## Nb (niobium metal), oxygen interstitial migration, path: the lowest for long-range travel
PBEsol results
remark: an unconfirmed saddle; this method missed its lab check
lowest principal value of the elastic dipole difference, saddle point minus orientation-averaged ground state (positive = expansive): 0.7 eV
middle principal value of the elastic dipole difference between the transition state and the orientational average of the ground state, positive for expansion: 4.4 eV
ΔP_max, largest principal elastic dipole of the transition state after subtracting the orientation-averaged ground-state dipole (positive for dilatation of the crystal): 4.4 eV

## B3-type AlN with La at 8.33% cation-site occupancy, fully relaxed, single Al44La4N48 SQS
r2SCAN+rVV10 results
remark: not checked against measurements
ΔE vs. wurtzite (B4): 43.4 meV per formula unit

## isolated C⁰–Fe⁰ atom pair, lowest state identified, spin-unrestricted SCF
scalar-relativistic ωB97M-V results
remark: unlike r2SCAN's
net number of unpaired electrons at 0.1 Å: 0.00
net number of unpaired electrons at 0.2 Å: 0.00
net number of unpaired electrons at 0.45 Å: 0.00
net number of unpaired electrons at 0.5 Å: 0.00
net number of unpaired electrons at 0.9 Å: 0.00

## free-standing rhombohedral (R3) HfO2(111) slab with 5 cation layers, indexed on a 5.1 × 5.1 × 5.1 Å cell, with 2 H2O taken up on each face per 44 Å² cell, faces named by its polarization as cut
r2SCAN+rVV10 results
remark: not checked against measurements; the film left that phase as it relaxed, and what it became depends on the search
eff. coordination no., cation layer 1 from the positive-polarization side: 6.0
eff. coordination no., cation layer 2 from the positive-polarization side: 6.0
eff. coordination no., cation layer 3 from the positive-polarization side: 6.1
eff. coordination no., cation layer 4 from the positive-polarization side: 6.0
eff. coordination no., cation layer 5 from the positive-polarization side: 6.0